First-principles data

1. non-crystalline Ga-Zn oxide of metal composition Ga:Zn = 1:1, O atom (bonded to 1 Ga and 3 Zn; 3.47 Å from the defect) at an O vacancy holding one H (charge +1; as H on metal; the missing O was bonded to 1 Ga and 3 Zn; nearest metals Zn at 2.0 Å, Zn at 2.0 Å, Ga at 2.1 Å, Zn at 2.1 Å and Ga at 3.2 Å): HSE06 on r²SCAN geometries (remark: such values missed their lab check; a learned potential made the glass) quadrupole coupling C_Q of ¹⁷O -2.45 MHz